Computed values

## TeO<sub>3</sub> (#167)
r2SCANh results
net magnetic moment μ: 0.0 μB/atom

## InHf<sub>3</sub>N<sub>5</sub> (#2)
r2SCAN results
atomic volume: 13 Å³/atom

## NaCaBi (#129)
r2SCAN results
atomic volume: 31 Å³/atom

## UNi<sub>2</sub> (#194)
r2SCAN results
computed band gap: 0.0 eV
lab value: band gap = 0 eV (hexagonal Laves, a metal, no gap)